Computed values

We ran SevenNet-l3i5 (machine-learned potential) on InAl2As3 (P3m1) and found that its G_H is 28.25 GPa, its Hill-averaged Young's modulus is 73.14 GPa, its elastic stiffness constant C11 is 102.0 GPa, its elastic stiffness constant C12 is 40.08 GPa, its elastic stiffness constant C13 is 36.03 GPa and its elastic stiffness constant C33 is 106.0 GPa. When RbBr (Pm-3m) ((001) in-plane biaxial strain of +1%) is calculated with PET-OMat-S+D3(BJ) (machine-learned potential), the strain energy is 0.864 meV per atom and the average of the two in-plane principal stresses (tension taken as positive) is 0.390 GPa. We ran PET-OMat-S+D3(BJ) (machine-learned potential) on trigonal Se (P3221) (+1.6% biaxial strain in the (10-10) plane, other dimensions held) and found that its min. optical phonon freq. at Γ (imag. as negative) is 107.3 cm-1. We ran rev-vdW-DF2 on WReS2Se2 (P-6m2) (+1.5% biaxial strain in the (0001) plane) and found that its mean density of states in a window of roughly ±0.2 eV centred on E_F is 0.482 states/eV per atom, its strain energy is 4.624 meV per atom and its average of the two in-plane principal stresses (tension taken as positive) is 2.448 GPa. When NbP (P-6m2) is calculated with DFT-r2SCAN, the lattice parameter along the a axis is 3.332 Å, the lattice parameter c is 3.323 Å, the mass density is 6.437 g/cm³, the mean nearest-neighbor separation is 2.542 Å, the distance from niobium to the closest atom in its first coordination shell is 2.542 Å and the distance from niobium to the furthest atom in its first coordination sphere is 2.542 Å. In experiments on NbP (β-NbP), the density is 6.48 g/cm³. We ran DFT (LDA) on Pb2CoZnO4 (P4/mmm) and found that its net magnetic moment μ is 0.24 Bohr magnetons per atom. When SnSiO4 (P-421m) is calculated with DFT-PBEsol, the bulk modulus B_0 is 228 GPa. When tetragonal BaTiO3 (P4mm) (+1.6% biaxial strain in the (100) plane) is calculated with DFT-PBEsol, the lattice parameter c is 4.109 Å, the mass density is 5.992 g/cm³, the mean nearest-neighbor separation is 2.080 Å, the distance from barium to the closest atom in its first coordination shell is 2.774 Å, the distance from barium to the furthest atom in its first coordination sphere is 2.959 Å and the (100) out-of-plane strain is -1.051 %. Experiment gives unstrained BaTiO3 (P4mm) a density of 6.02 g/cm³ (300 K). Experiment gives unstrained BaTiO3 (tetragonal perovskite, P4mm) a = 3.99, c = 4.04 Å. When BaSr2Ru3O9 (P4/mmm) ((100) in-plane biaxial strain of +1%) is calculated with DFT-PBEsol, the average volume per atom is 12.3 A^3/atom. We ran SevenNet-0 (machine-learned potential) on ZnCd3Se2Te2 (P3m1) (remark: without LO-TO splitting) and found that its highest phonon wavenumber at q = 0 (without LO–TO splitting) is 177 cm-1. We ran EAM (force field) on CoPt3Cu3 (Imm2) and found that its min. optical phonon freq. at Γ (imag. as negative) is 39.85 cm-1. We ran PET-OMat-S (machine-learned potential) on Sn2SSe (R-3m) and found that its min. optical phonon freq. at Γ (imag. as negative) is -41.76 cm-1. We ran DFT-PBEsol on Ba2CaHf3O9 (Cmmm) and found that its average volume per atom is 14.1 A^3/atom. When HfNiGeSi (Pm) ((001) in-plane biaxial strain of +1.2%) is calculated with DFT-PBEsol, the average volume per atom is 15.5 A^3/atom. We ran RPBE on WMoO4 (Cm) (P = 3 GPa) and found that its calculated bandgap is 0.81 eV. We ran PW91 on Fe3Co2Ni (P-3m1) and found that its mean density of states in a window of roughly ±0.2 eV centred on E_F is 1.240 states/eV per atom, its spin polarization P close to the Fermi level is -76.30 % and its largest on-site spin moment is 2.795 μB.